Computed values

B_i diffusion in ordered Hf0.5Zr0.5O2 (No. 7) (an ordered alloy, path: the lowest for long-range travel along one line, charge -1) was studied in r²SCAN (remark: a rival form or path lies close; not checked against measurements), where its volume of migration, defined as +∂Em/∂p equals 2.6 Å3, its ∂Em/∂ε_biax in the (001) plane, tensile strain positive equals 34 meV/% and its strain sensitivity of the diffusion (migration) barrier, ∂Em/∂ε, uniaxial stress along [100], tension positive equals 54 meV/%.